{"formula": "wurtzite GaN", "sg": "P63mc", "case": "interstitial W, charge +3, spin 1/2, about Cs symmetry, nucleus: Ga with 4 N at 1.91 to 2.02 Å, 2.91 Å from the atom with the most spin", "xc": "DD-PBE0 on HSE06 geometries", "remark": "the isotropic part lacks core polarization", "isotropic ⁶⁹Ga hyperfine coupling a [MHz]": 17.0, "axial ⁶⁹Ga hyperfine coupling b (A∥ = a + 2b) [MHz]": 0.73}
{"formula": "Ir", "sg": "Fm3̄m, No. 225", "case": "unsupported (100) film with a thickness of 0.77 nm, made, 4 atomic layers, with 6.7 Cl atoms/nm² adsorbed in an ordered layer on the top face, 300 K, current along [001]", "xc": "PBEsol + non-self-consistent spin-orbit coupling on rescaled r²SCAN geometries", "remark": "not checked against measurements", "ballistic conductance per width [G₀/nm]": 13.4, "ballistic conductance per cross-sectional area [×10¹⁵ S/m²]": 1.35, "ratio to the bulk's ballistic conductance per area": 0.694, "ratio to the bulk's conductivity (at the same constant relaxation time)": 0.382, "ratio to the clean film's ballistic conductance (along the same crystal direction)": 0.734}
{"formula": "clean TiN(100)", "case": "HfCl4 adsorbed on a full inhibitor layer of pyridine (bound by pyridine → C5H4N* + ½ H2; 4.5 per nm²), 1.78 nm² cell", "xc": "r²SCAN+rVV10", "remark": "not checked against measurements", "molecular adsorption energy (negative if bound) [eV]": -0.40}
{"formula": "oxygen vacancy with incorporated hydrogen near the interface between amorphous HfO₂ and the amorphous In₃GaZn₂O₈ beneath it", "case": "0.5 Å into the amorphous In3GaZn2O8 from interface 2", "xc": "HSE", "remark": "one site in one model; shallow levels aren't counted; the passivant doesn't stay bonded at the defect; includes a wider rearrangement of the stack", "stable charge across the gap of amorphous In3GaZn2O8 [e]": 3}